Simulation summary

Within RPBE, tetragonal MoSi₂(110) ∥ TiN(001) coincidence interface with P on an Si site (solute coverage 1 atom per 1.06 nm², 6:12 coincidence cell, 1.7° rotation, TiN strained 2.7% and -3.8%) (remark: not checked against measurements; an idealized interface, with no sites tried inside the TiN) is found to have an E_seg at the most stable segregation site, relative to a substitutional site in bulk MoSi₂ (negative if bound) of -0.61 eV. Within DFT-PBEsol, Cu substituting for Si at the (211) twin boundary in C11b MoSi2 (one solute atom per 0.85 nm²) (remark: not checked against measurements) is found to have an E_seg at the most stable segregation site, relative to a substitutional site in bulk MoSi₂ (negative if bound) of -0.61 eV. Within DFT-r2SCAN, B substituting for Si at the tetragonal MoSi₂(110)/N-terminated WC-type TaN(0001) coincidence interface (solute coverage 1 atom per 0.71 nm², 4:9 coincidence cell, 0.1° rotation, TaN strained 2.8% and 2.5%) (remark: not checked against measurements; an idealized interface, with no sites tried inside the TaN) is found to have an E_seg at the most stable segregation site, relative to a substitutional site in bulk MoSi₂ (negative if bound) of -1.04 eV. B_Si at the metastable coincidence interface of tetragonal MoSi₂(110) with O-terminated α-quartz SiO₂(0001) (solute replacing the most open Si atom, one per 1.59 nm², 9:7 surface-cell coincidence, 19° rotation, strain on SiO₂ 4.4% and 4%) was studied in DFT-r2SCAN (remark: not checked against measurements; an idealized interface, with no sites tried inside the SiO2; the partner has distorted; the clean interface may be only metastable; the host has moments that may be an artifact), where its solute segregation energy, referenced to a substitutional site in bulk MoSi₂ (negative values favour segregation) equals -0.26 eV. Within DFT-r2SCAN, Sb in place of Si at the CSL interface of tetragonal MoSi₂(110) with body-centered cubic Ta(110) (solute replacing Si at its most open site, area per solute 1.06 nm², 3:7 surface unit-cell matching, misorientation 24.7°, Ta ε = 1.4% / -3.1%) (remark: not checked against measurements; an idealized interface, with no sites tried inside the Ta) is found to have a solute segregation energy, referenced to a substitutional site in bulk MoSi₂ (negative values favour segregation) of -0.41 eV. Within DFT-r2SCAN, Al substituting for Mo at the coincidence interface of tetragonal MoSi2(110) with Ti(0001) (substituting on the most compressed Mo site, one solute atom per 0.71 nm², matched at 4:9 surface cells, rotated by 0.1°, Ti strained by 2.8% and 2.5%) (remark: not checked against measurements; an idealized interface, with no sites tried inside the Ti) is found to have a solute segregation energy, referenced to a substitutional site in bulk MoSi₂ (negative values favour segregation) of -0.57 eV.